Calculated properties

* wurtzite zinc(II) oxide (P63mc), vanadium substitutional on zinc, charge state +1, 2 unpaired electrons: hybrid DFT (HSE06) smallest eigenvalue of the on-site force-constant matrix of V 18.1 eV/Å², middle eigenvalue of the on-site force-constant matrix of V 21.0 eV/Å², on-site spring constant k_max of vanadium in the direction of greatest stiffness 21.0 eV/Å²